## 2-atom Rh nucleus on low-cristobalite SiO2(101) covered with 4.9 NH2 per nm², putative global minimum, unreacted with the surface
rev-vdW-DF2 results
remark: the same calculation in r2SCAN+rVV10 missed its lab check; may include a change of the surface itself; an atom lies within the surface; the surface is metastable, as it has a lower form
energy gain per atom on clustering of isolated adatoms (positive if clustering is favorable): 0.72 eV
energy required to detach a single atom from the cluster onto the bare surface as an isolated adatom: 1.43 eV
energy per atom above the bulk-metal reference: 2.92 eV
mean adsorption energy per atom relative to free atoms (positive = exothermic): 3.19 eV

## cluster of 4 Co atoms on pristine, unpassivated wurtzite ZnO(10-10), putative global minimum, unreacted with the surface
rev-vdW-DF2 results
remark: the same calculation in r2SCAN+rVV10 missed its lab check; rests on an intact structure that is metastable against reacting with the surface; the flat form isn't level
energy gain per atom on clustering of isolated adatoms (positive if clustering is favorable): 0.79 eV
energy required to detach a single atom from the cluster onto the bare surface as an isolated adatom: 0.93 eV
energy per atom above the bulk-metal reference: 1.80 eV
mean adsorption energy per atom relative to free atoms (positive = exothermic): 3.37 eV
energy cost of dividing into two surface-bound clusters with 2 and 2 atoms: 1.05 eV

## a 6-atom Al cluster on TiN(111), with a full layer of F in the places of the next N, lowest form found, unreacted with the surface
r2SCAN+rVV10 results
remark: this method missed its lab check; the intact adatom is only metastable; rests on an intact structure that is metastable against reacting with the surface; an idealized termination
energy gain per atom on clustering of isolated adatoms (positive if clustering is favorable): 1.08 eV

## Bi_4 cluster on the clean TiC(100) surface, putative global minimum, unreacted with the surface
RPBE results
remark: the same calculation in r2SCAN+rVV10 missed its lab check
energy gain per atom on clustering of isolated adatoms (positive if clustering is favorable): 0.53 eV
energy required to detach a single atom from the cluster onto the bare surface as an isolated adatom: 0.62 eV
mean adsorption energy per atom relative to free atoms (positive = exothermic): 2.19 eV
energy cost of dividing into two surface-bound clusters with 2 and 2 atoms: 0.08 eV

## 4-atom magnesium cluster supported on β-Si3N4(10-10) bearing 4.5 NH2 and 4.5 NH per square nanometre, putative global minimum, unreacted with the surface
r2SCAN+rVV10 results
remark: this method missed its lab check
energy gain per atom on clustering of isolated adatoms (positive if clustering is favorable): 0.53 eV
energy required to detach a single atom from the cluster onto the bare surface as an isolated adatom: 0.97 eV
energy per atom above the bulk-metal reference: 0.93 eV
mean adsorption energy per atom relative to free atoms (positive = exothermic): 0.89 eV
energy cost of dividing into two surface-bound clusters with 2 and 2 atoms: 1.56 eV

## Al_3 cluster on the clean RuO2(110) surface, putative global minimum, unreacted with the surface
GGA-PBEsol results
remark: the same calculation in r2SCAN+rVV10 missed its lab check; rests on an intact structure that is metastable against reacting with the surface; the slab's magnetism may be an artefact
energy gain per atom on clustering of isolated adatoms (positive if clustering is favorable): 0.24 eV
energy required to detach a single atom from the cluster onto the bare surface as an isolated adatom: -0.39 eV
energy per atom above the bulk-metal reference: -0.98 eV
mean adsorption energy per atom relative to free atoms (positive = exothermic): 4.79 eV

## Mg_2/h-BN monolayer, putative global minimum, unreacted with the surface
GGA-PBEsol results
remark: the same calculation in r2SCAN+rVV10 missed its lab check
energy gain per atom on clustering of isolated adatoms (positive if clustering is favorable): 0.09 eV
energy required to detach a single atom from the cluster onto the bare surface as an isolated adatom: 0.18 eV
energy per atom above the bulk-metal reference: 1.56 eV
mean adsorption energy per atom relative to free atoms (positive = exothermic): 0.15 eV

## Bi_4 cluster on the clean GaN(10-10) surface, putative global minimum, unreacted with the surface
rev-vdW-DF2 results
remark: the same calculation in r2SCAN+rVV10 missed its lab check
energy gain per atom on clustering of isolated adatoms (positive if clustering is favorable): 0.92 eV
energy required to detach a single atom from the cluster onto the bare surface as an isolated adatom: 1.75 eV
mean adsorption energy per atom relative to free atoms (positive = exothermic): 3.19 eV
energy cost of dividing into two surface-bound clusters with 2 and 2 atoms: 0.75 eV

## supported In_2 cluster on a single layer of MoTe2, putative global minimum, unreacted with the surface
HSE06+D3(BJ)//r2SCAN+rVV10 results
remark: the same calculation in r2SCAN+rVV10 missed its lab check
energy gain per atom on clustering of isolated adatoms (positive if clustering is favorable): 0.00 eV
energy required to detach a single atom from the cluster onto the bare surface as an isolated adatom: -0.01 eV
mean adsorption energy per atom relative to free atoms (positive = exothermic): 1.74 eV

## 5-atom Nb cluster on CH3-terminated Si(111), with one CH3 per top-layer Si atom, putative global minimum, unreacted with the surface
GGA-PBEsol results
remark: the same calculation in r2SCAN+rVV10 missed its lab check; an atom lies within the surface; may include a change of the surface itself; includes the cost of raising sunken adatoms to the surface; rests on an intact structure that is metastable against reacting with the surface; a cluster changed between flat and heaped in this method; the flat form isn't level
energy gain per atom on clustering of isolated adatoms (positive if clustering is favorable): 0.34 eV
energy required to detach a single atom from the cluster onto the bare surface as an isolated adatom: 1.76 eV

## Nb_6 on θ-TaN(0001) terminated by 1 ML NH at the next N sites, putative global minimum, unreacted with the surface
GGA-PBEsol results
remark: the same calculation in r2SCAN+rVV10 missed its lab check; a larger cell may hold a lower, longer shape; rests on an intact structure that is metastable against reacting with the surface; an idealized termination
energy gain per atom on clustering of isolated adatoms (positive if clustering is favorable): -0.11 eV
energy per atom above the bulk-metal reference: 1.91 eV
energy cost of dividing into two surface-bound clusters with 4 and 2 atoms: 0.20 eV
energy cost of dividing into two surface-bound clusters with 3 and 3 atoms: 1.85 eV

## niobium cluster containing 3 atoms, supported on copper(100), putative global minimum, unreacted with the surface
r2SCAN+rVV10 results
remark: this method missed its lab check
energy gain per atom on clustering of isolated adatoms (positive if clustering is favorable): 1.38 eV
energy required to detach a single atom from the cluster onto the bare surface as an isolated adatom: 1.86 eV
energy per atom above the bulk-metal reference: 1.65 eV
mean adsorption energy per atom relative to free atoms (positive = exothermic): 5.11 eV

## Fe3/4H-SiC(0001):H (one H on each top-layer Si), most stable structure found, including reactions with the surface
r2SCAN+rVV10 results
remark: this method missed its lab check; it reacts with the surface, and a lower structure may well be missing
energy gain per atom on clustering of isolated adatoms (positive if clustering is favorable): 0.79 eV
energy per atom above the bulk-metal reference: 2.26 eV
mean adsorption energy per atom relative to free atoms (positive = exothermic): 2.62 eV

## tantalum cluster containing 4 atoms, supported on platinum(111), putative global minimum, unreacted with the surface
r2SCAN+rVV10 results
remark: this method missed its lab check; rests on an intact structure that is metastable against reacting with the surface; the program warned about an electronic state
energy gain per atom on clustering of isolated adatoms (positive if clustering is favorable): -0.51 eV
energy required to detach a single atom from the cluster onto the bare surface as an isolated adatom: -0.42 eV
energy per atom above the bulk-metal reference: 0.50 eV
mean adsorption energy per atom relative to free atoms (positive = exothermic): 7.80 eV
energy cost of dividing into two surface-bound clusters with 2 and 2 atoms: -0.13 eV

## cluster of 2 W atoms on the bare monoclinic ZrO2(-111) surface, putative global minimum, unreacted with the surface
rev-vdW-DF2 results
remark: the same calculation in r2SCAN+rVV10 missed its lab check; rests on an intact structure that is metastable against reacting with the surface
energy gain per atom on clustering of isolated adatoms (positive if clustering is favorable): 1.55 eV
energy required to detach a single atom from the cluster onto the bare surface as an isolated adatom: 3.10 eV
energy per atom above the bulk-metal reference: 4.09 eV
mean adsorption energy per atom relative to free atoms (positive = exothermic): 4.64 eV

## a 5-atom Co cluster on bare monoclinic WO3(001), lowest form found, unreacted with the surface
r2SCAN+rVV10 results
remark: this method missed its lab check; may include a change of the surface itself; an atom lies within the surface; includes the cost of raising sunken adatoms to the surface
energy gain per atom on clustering of isolated adatoms (positive if clustering is favorable): -0.61 eV
energy required to detach a single atom from the cluster onto the bare surface as an isolated adatom: -0.65 eV

## a 3-atom Bi cluster on bare CoSi2(111), ending in a Si-Co-Si trilayer, lowest form found, unreacted with the surface
r2SCAN+rVV10 results
remark: this method missed its lab check; a larger cell may hold a lower, longer shape
energy gain per atom on clustering of isolated adatoms (positive if clustering is favorable): -0.24 eV
energy required to detach a single atom from the cluster onto the bare surface as an isolated adatom: -0.03 eV
mean adsorption energy per atom relative to free atoms (positive = exothermic): 3.56 eV

## 4-atom rhodium nucleus on the clean α-MoO3(010) surface, putative global minimum, unreacted with the surface
HSE06+D3(BJ)//r2SCAN+rVV10 results
remark: the same calculation in r2SCAN+rVV10 missed its lab check; an atom lies within the surface
energy gain per atom on clustering of isolated adatoms (positive if clustering is favorable): 0.30 eV
mean adsorption energy per atom relative to free atoms (positive = exothermic): 3.21 eV

## a 5-atom Re cluster on monolayer 1T-PtSe2, lowest form found, unreacted with the surface
rev-vdW-DF2 results
remark: the same calculation in r2SCAN+rVV10 missed its lab check; rests on an intact structure that is metastable against reacting with the surface
energy gain per atom on clustering of isolated adatoms (positive if clustering is favorable): 2.43 eV
energy per atom above the bulk-metal reference: 3.15 eV
mean adsorption energy per atom relative to free atoms (positive = exothermic): 4.93 eV

## bismuth cluster containing 2 atoms, supported on rhodium(111), putative global minimum, unreacted with the surface
GGA-PBEsol results
remark: the same calculation in r2SCAN+rVV10 missed its lab check
energy gain per atom on clustering of isolated adatoms (positive if clustering is favorable): 0.01 eV
energy required to detach a single atom from the cluster onto the bare surface as an isolated adatom: 0.02 eV
mean adsorption energy per atom relative to free atoms (positive = exothermic): 4.66 eV

## a 2-atom Nb cluster on bare InP(110), lowest form found, including any reaction with the surface
rev-vdW-DF2 results
remark: the same calculation in r2SCAN+rVV10 missed its lab check; may include a change of the surface itself; an atom lies within the surface; the lowest form lies wholly beneath the top layer; it reacts with the surface, and a lower structure may well be missing
energy gain per atom on clustering of isolated adatoms (positive if clustering is favorable): 0.28 eV

## adsorbed 3-atom Ir cluster on hydroxylated monoclinic-phase HfO2(-111) carrying 2.3 terminal and 2.3 bridging OH per nm², most stable structure found, including reactions with the surface
rev-vdW-DF2 results
remark: the same calculation in r2SCAN+rVV10 missed its lab check; it reacts with the surface, and a lower structure may well be missing
energy gain per atom on clustering of isolated adatoms (positive if clustering is favorable): 0.83 eV